| formula | system | theory | remark | result |
|---|---|---|---|---|
| amorphous SiO2 with 4.1 OH per nm² | reaction OH* + AcOH → OAc* + H2O (AcOH = acetic acid), 1.45 nm² cell | r²SCAN+rVV10 | this method missed its lab check on barriers; one patch of a glass that a learned potential made; the slab has a lower form | activation energy from the adsorbed state 1.08 eV; apparent activation energy relative to the separated reactants -0.02 eV |
| Ge monolayer on Si(001)-(2×1), bare except at the reaction site | reaction SiH2CH3* → SiH2* + CH3* (decomposition of an adsorbed fragment; the group's CH3 moves to a surface Ge atom that is two bonds from its site, and its Si atom bonds to a surface Ge atom that is two bonds from its site) at the two atoms of one dimer (Ge-SiH2CH3 and Ge-H), slab model with a 2.36 nm² lateral cell | r²SCAN+rVV10 | this method missed its lab check on barriers; a state with two lone dangling bonds may have a lower, spin-polarized form; a structure isn't fully relaxed | forward activation energy 1.65 eV; reverse barrier 1.53 eV |
| Nb(110) with 4.9 Cl per nm² on its terrace | etch step *NbO + *Cl → NbOCl(g) (the Nb is an adatom, and takes Cl from the terrace), 1.23 nm² cell | r²SCAN+rVV10 | not checked against measurements; the saddle may be that of another motion | barrier height 0.43 eV; barrier for the reverse step, starting from the adsorbed products 0.56 eV |
| otherwise H-covered AlN(0001)-2×2 with N adatoms | reaction Cl* + H* → HCl(g) (recombinative desorption) at an adatom and the nearest rest atom (N-H and Al-Cl), 1.00 nm² cell | HSE06-D3(BJ)//r²SCAN+rVV10 | r2SCAN+rVV10 missed its lab check on barriers; no saddle was found | forward activation energy 5.01 eV |